DFT results

[HSE06] cubic yttrium oxide, interstitial arsenic, in the lowest form on its migration path (remark: a rival form or path lies close; not checked against measurements): defect relaxation volume in charge state -1 at E_F = E_VBM = 25.8 Å³, relaxation volume ΔV_rel of the -1 charge state, Fermi energy at the conduction band edge = 21.2 Å³
[r²SCAN] zinc-blende SiGe (F4̄3m), defect pair of antimony at the silicon position and boron at the silicon position, an ordered alloy, in its lowest form at each charge (remark: not checked against measurements): Ω_rel at q = 0 = -4.2 Å³, biaxial strain coefficient of the defect formation energy ((001) plane, tensile positive), lowest value over all orientations, charge state 0 = 25 meV/%, (dE_f/dε_∥)_max over orientations, (001) biaxial strain, tension positive, q = 0 = 30 meV/%, dE_f/dε for uniaxial stress ∥ [110] (ε > 0 in tension, q = 0, min. over orientations) = 8 meV/%, highest slope of formation energy vs. tensile strain among defect orientations, uniaxial stress along [110], charge 0 = 16 meV/%
[r²SCAN] InGaZnO₄ (IGZO) (P2/m), technetium at the gallium position, with its cations ordered, in its lowest form at each charge (remark: not checked against measurements): defect relaxation volume in charge state +2 at E_F = E_VBM = 10.4 Å³, relaxation volume ΔV_rel of the +2 charge state, Fermi energy at the conduction band edge = 16.7 Å³
[r²SCAN] silicon-I, platinum substitutional, in its lowest form at each charge: defect relaxation volume in charge state +2 at E_F = E_VBM = -0.6 Å³, relaxation volume ΔV_rel of the +2 charge state, Fermi energy at the conduction band edge = -6.3 Å³, gradient of formation energy against tensile biaxial strain, (001) plane, charge +2, p-type limit (E_F at VBM) = 5 meV/%, slope of defect formation energy vs. tensile strain, uniaxial stress along [110], charge +2, Fermi level at the valence band edge = 2 meV/%